Computed values

DFT (PBEsol) gives Zn2Rh3Zr [P-3m1, No. 164] a K_0 of 195 GPa.
PET-MAD-S 1.6 (machine-learned potential) gives TiLaSb2 [P4/nmm, No. 129] a K_0 of 66 GPa.
DFT (PBEsol) predicts that HgCdMg2Se4 [I-4, No. 82] has a K_0 of 49 GPa.
MACE-MPA-0 (machine-learned potential) predicts that In5Rh4Ir [P4/mmm, No. 123] has a K_0 of 149 GPa.
PET-OMat-S (machine-learned potential) predicts that Ba2Mg6In [C2/m] has a K_0 of 26 GPa.
r2SCAN meta-GGA gives ZnCo6Ti5 [Immm, No. 71] a K_0 of 164 GPa.
DFT (PBEsol) predicts that Sn3Ge3N8 [Imm2] has a K_0 of 196 GPa.
PET-OMat-S (machine-learned potential) predicts that CoIrTi4 [P4/mmm, No. 123] has a K_0 of 156 GPa.